* Pt_2/β-Si3N4(10-10) with surface NH2 and NH densities of 4.5 and 4.5 nm⁻², respectively, unreacted with the surface: r²SCAN+rVV10 (remark: this method missed its lab check; may include a change of the surface itself; an atom lies within the surface; a lower flat form between the capping groups may have been missed) E(heaped or upright) − E(flat-lying) 0.36 eV
* Zn 5-atom cluster on α-cristobalite SiO2(101) with 4.9 F per square nanometre, unreacted with the surface: r²SCAN+rVV10 (remark: this method missed its lab check; a larger cell may hold a lower, longer shape; the flat form isn't level) E(heaped or upright) − E(flat-lying) -0.57 eV
* a 2-atom Re cluster on monolayer MoTe2, unreacted with the surface: HSE06+D3(BJ)//r²SCAN+rVV10 (remark: the same calculation in r2SCAN+rVV10 missed its lab check; rests on an intact structure that is metastable against reacting with the surface) E(heaped or upright) − E(flat-lying) -0.64 eV